compound, theory, energy per unit interface area [J/m2]
IrSn contact to c-BN(110), r²SCAN, 3.62
ZrNi2Si2 contact to AlGaN2(000-1), r²SCAN, 0.44